Task: estimate the PET-OMat-S (machine-learned potential) result for InAg2Ca3 in P4/mmm.
Answer: bulk modulus B0 35 GPa

Q: What does PBEsol give for Zr3Hf2N4 in P-3m1 (ε_biax = -1.5% in the (0001) plane)?
A: The volume is 13 Å³/atom.